Computed values

r2SCAN+rVV10 predicts that a vacuum-separated HfO$_2$ (111) slab containing 5 cation planes and constructed from the cubic structure (space group Fm-3m) (with 1 adsorbed HF per face in a 44 Å² surface unit cell) (remark: not checked against measurements; the film left that phase as it relaxed, and what it became depends on the search) has a mean bond length in cation plane 1 from each surface, averaged over both sides of 2.118 Å, a mean bond length in cation plane 2 from each surface, averaged over both sides of 2.146 Å and a mean bond length in cation plane 3 from each surface, averaged over both sides of 2.150 Å.